Computed values

Compound; Symmetry; Theory; Remark; Result
cubic rubidium potassium sodium arsenide RbKNaAs; F-43m; SCAN+rVV10; -; formation energy from the elements -0.4 eV/atom
cubic CrGa intermetallic; P2_13; PBEsol+SOC; "not the ground state; doubtful"; N(E) within ~0.2 eV of EF 1.037 states/eV per atom